Computed values

* Pb₂KCsO₃ (C2, monoclinic): r2SCAN direction-averaged hole mass m_h (harmonic mean) 0.395 mₑ, highest Γ-point phonon frequency of the simulation cell 587.5 cm^-1, mixing energy relative to K₂Pb₂O₃ and Cs₂Pb₂O₃ in the I213 structure 17.28 meV/atom
* Sr₂Ra₄Se₅S (C2/m, monoclinic): HSE06 theoretical E_g 3.0 eV